DFT results

Co4S15 in Pm / HSE06 / calculated band gap 1.3 eV
triclinic Lu3Hf4Nb3O20 in P-1, No. 2 / PBEsol / calculated band gap 3.5 eV